compound  symmetry  case  method  remark  result
tailed-C7 adsorbed on Rh(111)  -  tailed-C7: a ring of six bare carbon atoms with a seventh on it  optB88-vdW//rev-vdW-DF2  the same calculation in rev-vdW-DF2 missed its lab check  reaction energy of formation from gaseous CH4 and gaseous H2 13.33 eV
gaseous Sr(O2CH)2  -  name: bis(formato)strontium  ωB97X-D3(BJ)  -  centre-to-ligand Sr–O distance 2.453 Å; minimum O-Sr-O angle 54 degrees; θ_max(O–Sr–O) 143 degrees
VCl4 (vanadium chloride)  No. 14  -  rev-vdW-DF2  not checked against measurements; open d shells are described poorly without a U  Gibbs formation energy at 200 °C under 1 bar Cl2, from solid V, harmonic phonons -1.013 eV atom⁻¹; Gibbs formation energy at 300 °C under 1 bar Cl2, from solid V, harmonic phonons -0.959 eV atom⁻¹; Gibbs formation energy at 400 °C under 1 bar Cl2, from solid V, harmonic phonons -0.906 eV atom⁻¹
loss of one I atom from adsorbed SiH2I to the surface, forming SiH2* and I*, on Si-terminated NiSi2(111)  -  -  optB88-vdW//rev-vdW-DF2  the same calculation in rev-vdW-DF2 missed its lab check; no saddle, as the path falls straight to the products  barrier along the proposed path, relative to the adsorbed reactant 0.48 eV
Ru(dmpd)2 adsorbed on Ru(10-15)  -  dmpd: 2,4-dimethylpentadienyl  rev-vdW-DF2  this method missed its lab check on binding energies; some starts fell apart, so it may be short-lived  adsorption Gibbs free energy ΔG_ads(T, p) at T = 200 °C and p = 10 Pa, harmonic approximation -3.49 eV; adsorption Gibbs free energy ΔG_ads(T, p) at T = 300 °C and p = 10 Pa, harmonic approximation -3.20 eV; adsorption Gibbs free energy ΔG_ads(T, p) at T = 400 °C and p = 10 Pa, harmonic approximation -2.91 eV
OH-terminated α-cristobalite SiO2(101), 4.9 single SiOH/nm²  -  reaction O-SiMe3* + Sn(NMe2)4 → O-Sn(NMe2)3* + SiMe3(NMe2) (inhibitor's displacement; following O-H* + SiMe3(NMe2) → O-SiMe3* + HNMe2; the grafted Si is bonded to one O of the surface), 1.63 nm² surface cell  r2SCAN+rVV10  not checked against measurements; a lower path may exist  activation energy with respect to the adsorbed reactant 2.23 eV; apparent barrier referenced to separated reactants 0.91 eV; Ea,rev (from adsorbed products) 1.18 eV
gas-phase dissociation ZrCp(NH2)⁻ → Zr(NH2) + Cp⁻  -  -  ωB97M-V//ωB97X-D3(BJ)  not checked against measurements; a ground state's spin is unsure  reaction energy for dissociation at 0 K 3.05 eV
otherwise clean Si(001) 2×1 surface with one P atom in the nearest equivalent outermost-layer site not bonded to the site  -  reaction BH2* → BH* + H* (decomposition of an adsorbed fragment; the group's H moves to a surface Si atom that is three or more bonds from its site, and its B atom bonds to a surface Si atom that is two bonds from its site) at the two atoms of one dimer (Si-BH2 and Si-H), 2.36 nm² surface cell  r2SCAN+rVV10  a bare dimer is flat rather than buckled in some state; its electronic state is in doubt; the surface rearranged as it relaxed  ΔE_ZPE of activation -0.12 eV
Σ15 (5-12)[11-2] symmetric tilt grain boundary in fcc Cu  -  -  r2SCAN meta-GGA  this method missed its lab check  grain boundary energy (γgb) 0.945 J m⁻²; excess volume divided by interface area, δV 0.31 Å
interlayer of silicon (8.1 atoms/nm²) sandwiched between two (111) surfaces of L1_2-ordered Al3Sc  -  written from bottom to top, close-packed rows parallel, upper lead a twin of the lower  RPBE  the same calculation in r2SCAN missed its lab check; an idealized interface; the parted faces rebuild  work of separation at the weakest cut 1.95 J m⁻²
Ta2Se3 (tantalum selenide)  No. 11  r2SCAN-relaxed structure, b < a < c  r2SCAN + spin-orbit coupling + Boltzmann transport with a constant mean free path  the same calculation in r2SCAN missed its lab check; so anisotropic that a polycrystal's value can lie far from the mean  apparent carrier concentration from the magnitude of the mean Hall coefficient at 295 K 0.666 ×10²² cm⁻³; Hall mobility per nm of mean free path at 295 K 1.98 cm²/(V s)
isolated neutral Ir–Au diatomic system  -  lowest state found, E(AB) − E(A) − E(B)  scalar-relativistic MP2  not checked against measurements; lacks spin-orbit coupling, which matters here  potential energy of interaction with the atoms 2.4 Å apart -2.360 eV
gas-phase reaction WO2F2 + NH3 → WO2F(NH2) + HF  -  -  transition-state theory on CCSD(T)//PBE0-D3(BJ)  not checked against measurements; the barrier from the reactants' complex may be much higher  log10(k′/s⁻¹), with k′ the pseudo-first-order rate constant at 100 Pa co-reactant and 200 °C -1.1; log10(k′/s⁻¹), with k′ the pseudo-first-order rate constant at 100 Pa co-reactant and 300 °C -0.5; log10(k′/s⁻¹), with k′ the pseudo-first-order rate constant at 100 Pa co-reactant and 400 °C 0.0
gaseous AlCl(OMe)⁺  -  singlet, cation of: chloro(methoxo)aluminium  ωB97X-D3(BJ)  -  zero-point energy correction 1.212 eV; harmonic wavenumber of the lowest-frequency vibration 86 cm⁻¹; highest ν_harm 3200 cm⁻¹
interstitially incorporated Cu in amorphous Ta2O5  -  +1 charge state, Fermi level at the middle of the gap, averaged over supercells using the most stable site in each  HSE06 on r2SCAN geometries  not checked against measurements; a learned potential made the glass  solution energy referenced to the isolated Cu atom -3.26 eV
TiPt8  I4/mmm  (001) top surface, current along [100], single crystal with fully diffuse surfaces  r2SCAN + a Boltzmann size-effect model  not checked against measurements; its bulk resistivity comes from a calculation that missed its lab check  ρ(295 K) of a square wire, w = h = 5 nm 27.7 uOhm cm; ρ(295 K) of a square wire, w = h = 10 nm 20.4 uOhm cm; ρ(295 K) of a square wire, w = h = 20 nm 16.6 uOhm cm
gas-phase reaction Ta(NtBu)I3 → Ta(NtBu)I2 + I  -  -  PBE0-D3(BJ)  -  reactant Ta-I distance to the leaving group 2.642 Å; total WMBO to the leaving ligand 1.03; reciprocal of the compliance constant of the bond that breaks 184 N/m; q_Bader(LG), reactant (LG = leaving group) -0.48 e; vertical electronic dissociation energy (unrelaxed fragments) 391 kJ/mol
gas-phase reaction BF3(NH2Me) → BF3 + MeNH2  -  -  ωB97M-V//PBE0-D3(BJ)  this method missed its lab check  BDE at 298 K 106.6 kJ/mol; ΔG (298 K, 1 bar) 59 kJ/mol; ΔG (500 K, 1 bar) 26 kJ/mol; ΔG (700 K, 1 bar) -6 kJ/mol
Ruddlesden-Popper Sr4Ti3O10 with 1 Ti replaced by Zr per 2 formula units  -  stress-free, space group C2/m, the ideal Ruddlesden-Popper cell's axes a ≤ b, single domain at 0 K and fixed strain  r2SCAN+rVV10 with PBEsol's Born charges and ε∞  this method missed its lab check  lowest principal static dielectric constant 46.3; middle eigenvalue of the static dielectric tensor 176; largest principal static dielectric constant 179
H at an interstitial site in amorphous In-Ga-Zn oxide (In:Ga:Zn = 3:1:2 at. ratio)  -  average over samples, Fermi energy at the conduction band bottom, with respect to ½H2  HSE06 (relaxed in HSE06)  a learned potential made the glass; the activation energy is too high, to judge by measurements  formation energy of the most stable site plus percolation barrier for migration, charge +1 0.04 eV
an extra Zn atom in organosilicate glass (SiCOH) with one methyl group to three Si  -  charge +1, mean over cells' lowest sites  r2SCAN meta-GGA  this method missed its lab check; the glass is a bond-switching model  shortest interatomic distance from Zn 2.13 Å
a-HfO2/a-InGa3Zn2O8 stack  -  model's only O atom bonded to two Hf and one In in the amorphous HfO2 in a stack  PBEsol on HSE06 geometries  atoms' shifts narrowly missed their lab check; one small model of the interface; includes this model's interface dipole  initial-state contribution to the O 1s binding-energy shift, measured from the mean line inside amorphous InGa3Zn2O8 -0.97 eV
dissociative electron capture by SnH(OH)3 in the gas phase giving SnH(OH)2 + OH⁻  -  -  PBE0-D3(BJ)//ωB97X-D3(BJ)  not checked against measurements  thermodynamic threshold (T = 0 K) 2.17 eV
non-crystalline In-Zn oxide of metal composition In:Zn = 1:2  -  H atom (neighbours Zn at 1.61 Å (which has 3 O), Zn at 1.76 Å (3 O); nearest O at 2.76 and 2.77 Å) at an O vacancy holding one H (charge +1; as H on metal; the missing O was bonded to 1 In and 3 Zn; nearest metals Zn at 1.6 Å, Zn at 2.3 Å, In at 2.3 Å, Zn at 2.9 Å and Zn at 3.6 Å)  HSE06 on r2SCAN geometries  such values missed their lab check, which had only other elements; a learned potential made the glass; includes a lasting rearrangement of the glass; the sign means little, as η is near 1  NQCC C_Q for ²H -0.048 MHz; EFG asymmetry parameter η 0.98
Mo((CH3)3CN)2(HN(CH3)2)(NH2) adsorbed on Mo/N-terminated β-Mo2N(001)  -  -  RPBE//rev-vdW-DF2  the same calculation in rev-vdW-DF2 missed its lab check; the program warned about an electronic state  ΔE_form (ref. Mo(s), CH4(g), NH3(g), H2(g)) 9.10 eV
B1 MgO  -  vacancy on the magnesium sublattice, charge 0, spin 1, about D4h symmetry, nucleus: O with 5 Mg at 2.01 to 2.06 Å, 3.05 Å from the atom with the most spin, mean of 4 alike  HSE06 hybrid DFT  HSE06, which gave the structure, may spread the hole too far  principal component of A(¹⁷O) with the smallest absolute value 1.92 MHz; intermediate-magnitude principal value of the ¹⁷O hyperfine tensor -2.83 MHz; ¹⁷O A-tensor eigenvalue of largest magnitude -6.87 MHz; core contribution to the ¹⁷O Fermi contact term 3.61 MHz
gaseous Ta(CF3)F4  -  name: tetrafluoro(trifluoromethyl)tantalum  binary-encounter-Bethe (BEB) theory on Hartree-Fock orbitals with an ωB97M-V threshold  not checked against measurements; Hartree-Fock's electronic state may differ from DFT's  electron-impact TICS at 200 eV 10.1 Å²; electron-impact TICS at 500 eV 6.92 Å²; electron-impact TICS at 1000 eV 4.46 Å²
the gas-phase dissociative electron attachment e⁻ + Mo(C2H4)(CO)5 → Mo(C2H4)(CO)4⁻ + CO  -  -  ωB97M-V//ωB97X-D3(BJ)  not checked against measurements  thermodynamic threshold (T = 0 K) -0.06 eV
non-crystalline Al2O3 carrying 7.2 fluorine atoms per nm² of surface  -  surface F atom (bonded to Al, and to Ga of the adsorbate; 0.5 Å below the adsorbate-free surface's top heavy atom) beside reacted GaMe3 (split into C2H6Ga (on F) and CH3 (on Al)), surface coverage 0.90 nm⁻²  r2SCAN on r2SCAN+rVV10 geometries  one small patch, and a learned potential made the glass; the surface is metastable, as it has a lower form; other products may be lower  ground-state q_Bader(F) -0.83 e; F Bader charge (core-hole state, incl. hole charge) -0.04 e
bare Mo(110)  -  surface Mo atom (bonded to H and 10 Mo; level with the adsorbate-free surface's top heavy atom; one of 2 alike) beside reacted H2O (split into OH (on Mo) and H (on Mo)), coverage 0.89 per nm²  RPBE ΔSCF on r2SCAN+rVV10 geometries  other products may be lower  Mo 3d5/2 BE (vs. EF, one-point calibration to experiment) 227.64 eV; Mo 3d5/2 chemical shift referenced to the substrate's own Mo 3d5/2 line -0.25 eV
gas-phase dissociation MoEt → Mo + C2H5  -  -  r2SCAN-D4//ωB97X-D3(BJ)  not checked against measurements  BDE at 0 K 1.74 eV
reaction MoH2Cp2* → MoHCp2* + H* on Si-terminated tetragonal MoSi2(112)  -  -  rev-vdW-DF2  this method puts whole depositions too far uphill  ΔEr (each adsorbed species calculated separately) -0.91 eV